First-principles data

Within r²SCAN, ordered SnS1.5Te0.5 (C2) (at a pressure of 1.5 GPa) is found to have an average volume per atom of 29 Å³/atom.
Within EAM (force field), Ag3Cu3Al2 (R-3m) is found to have a minimum optical phonon frequency ω_min at the Γ point (imaginary modes negative) of 53.99 cm^-1.
K6ZnS4 (P63mc) (ε = +1.5% along [11-20], all other strain components zero) was studied in PBEsol, where its mean nearest-neighbor separation equals 2.799 Å, its shortest center-to-vertex distance in the Zn coordination polyhedron equals 2.402 Å and its d_max from Zn to its first coordination shell equals 2.410 Å.
Pb2ScTaS6 (C2/m) was studied in HSE06, where its calculated lowest direct bandgap equals 1.356 eV.